DFT results

compound & system & theory & remark & E_seg relative to a bulk RhAl interstitial site (negative = bound) [eV] \\
\hline
H interstitial solute at the Sigma 5 (310) symmetric tilt grain boundary with tilt axis [001] in CsCl-type RhAl & solute in its most stable interstitial site, area per solute 0.84 nm² & r2SCAN & not checked against measurements & -1.47 \\